First-principles data

| crystal | symmetry | system | functional | result |
|---|---|---|---|---|
| LiSi2N3 | Cmc21 | nitrogen antisite on the silicon site | r²SCAN with HSE06 band edges | number of unpaired electrons in the +1 charge state 0.00; number of unpaired electrons in the 0 charge state 1; number of unpaired electrons in the -1 charge state 0.00; number of unpaired electrons in the -2 charge state 1; number of unpaired electrons in the -3 charge state 0.00 |
| Ca7LiGe3H3 | Pnma | vacancy on the hydrogen sublattice, growth environment most conducive to this defect, lattice site 4c (0.25, 0.25, 0.04) | r²SCAN with HSE06 band edges | defect formation energy at mid-gap 0.23 eV |
| Bi2O2(SO4) | C2/c | (110) surface, ending in Bi over Bi and 5 O, from the bulk band edges | DFT-HSE06 | valence band maximum below the vacuum level 6.14 eV |
| Ba2ReO5 | Pnma | (100) surface, ending in BaO2 (out of BaReO2) over O, Re (out of BaReO2) and BaO | DFT-r2SCAN | tensile surface stress τ averaged over in-plane directions 1.0 N/m |
| (011)-oriented Ni2Fe3 surface | Immm | Ni-terminated, with Fe beneath | DFT-r2SCAN | WF 4.37 eV |
| SnAg2GeS4 | Pmn21 | indium replacing tin | r²SCAN with HSE06 band edges | emission FWHM at 300 K for electron capture in charge state 0 0.34 eV |
| MoWSe4 | P-6m2 | fluorine replacing selenium, 2i, frac. coords. 2/3 1/3 0.37 | r²SCAN+rVV10 with HSE06 band edges | ZPL position for electron capture by a center of charge +1 0.89 eV; E_rel (e⁻ capture at q = +1) 0.29 eV; average phonon energy for electron capture in charge state +1 24 meV; lower limit of the Huang-Rhys parameter for electron capture at q = +1 12.4; classical ΔE_b for nonradiative electron capture at charge +1 0.30 eV; PL peak position for radiative electron capture by the +1 charge state 0.60 eV |
| (010)-oriented Al2CaO4 surface | P21/m | Al2CaO4-terminated, with Al2CaO4 beneath, from the bulk band edges | DFT-HSE06 | valence band maximum below the vacuum level 6.31 eV |